| formula | system | theory | remark | E(TS) − E(adsorbed reactants) [eV] | saddle-point energy relative to the reactant asymptote [eV] | reverse energy barrier from the product state before desorption [eV] | overall barrier height including desorption, max(E_j − E_i) over all states i and later states j [eV] |
|---|---|---|---|---|---|---|---|
| SiO₂ (amorphous, OH coverage 4.1 nm⁻²) | reaction (O)2Sn(NMe2)2* + H2O → (O)2Sn(NMe2)(OH)* + HNMe2 (co-reactant's ligand exchange; following O-H* + Sn(NMe2)4 → O-Sn(NMe2)3* + HNMe2 and then O-H* + O-Sn(NMe2)3* → (O)2Sn(NMe2)2* + HNMe2; the grafted Sn is bonded to two O of the surface), 1.45 nm² surface cell | HSE06-D3(BJ)//r2SCAN+rVV10 | r2SCAN+rVV10 missed its lab check on barriers; one patch of a glass that a learned potential made | 0.50 | -0.15 | 1.28 | 1.43 |